formula & functional & remark & result \\
\hline
fluorite-type PrH2(111) contact to zircon-type HfSiO4(100) & r2SCAN+rVV10 with HSE06 band edges & this method failed a lab check: a barrier's change between two metals on one substrate; 4f levels left out & n-type SBH 1.22 eV; p-type SBH 6.07 eV \\
Fm-3m TaC(100) on F-43m BP(100) & r2SCAN+rVV10 with HSE06 band edges & this method failed a lab check: a barrier's change between two metals on one substrate & n-type SBH 1.22 eV; p-type SBH 0.73 eV \\
TiGe2 on BAs(001) & r2SCAN with HSE06 band edges & this method failed a lab check: a barrier's change between two contacts on one III–V crystal; this method failed a lab check: a barrier's change between two nitrides or other such compounds on Si or Ge & n-type SBH 1.17 eV; p-type SBH 0.60 eV \\
amorphous Zr0.8La0.2O1.9/GaN insulator-semiconductor interface & r2SCAN with hybrid band edges & a learned potential made the glass; this method failed a lab check: barrier for electrons & electron tunneling barrier 1.385 eV \\
Y2C/F-terminated diamond(111) Schottky junction & r2SCAN with HSE06 band edges & this method failed its lab check & n-type SBH 1.36 eV; p-type SBH 3.93 eV \\
cubic TiN(100) contact to monoclinic MgV2O6(201) & r2SCAN+rVV10 with HSE06 band edges & this method failed a lab check: a barrier's change between two metals on one substrate & n-type SBH 0.45 eV; p-type SBH 3.53 eV \\
amorphous Nb0.7Si0.3O2.35/GaN insulator-semiconductor interface & r2SCAN with hybrid band edges & a learned potential made the glass; this method failed a lab check: barrier for electrons & electron tunneling barrier 1.079 eV \\
ML HfS2 contacted by Ag(100) & r2SCAN+rVV10 with HSE06 band edges & this method failed a lab check: a barrier's change between two contacts, against spectra & n-type SBH 0.252 eV; p-type SBH 1.801 eV \\
hexagonal Pd2Si(0001) contact to hexagonal BN(0001) & r2SCAN+rVV10 with HSE06 band edges & this method failed a lab check: a barrier's change between two metals on one substrate & n-type SBH 2.49 eV; p-type SBH 3.02 eV \\
NbCr2 on c-BN(001) & r2SCAN with HSE06 band edges & this method failed its lab check & n-type SBH 3.52 eV; p-type SBH 2.26 eV \\
α-Pt2Si(112) contact to orthorhombic BaMgF4(010) & r2SCAN+rVV10 with HSE06 band edges & this method failed a lab check: a barrier's change between two metals on one substrate & n-type SBH 3.26 eV; p-type SBH 6.21 eV \\
hexagonal NbN(10-10) contact to rhombohedral KPrS2(10-14) & r2SCAN+rVV10 with HSE06 band edges & this method failed a lab check: a barrier's change between two metals on one substrate; 4f levels left out & n-type SBH 1.69 eV; p-type SBH 1.39 eV \\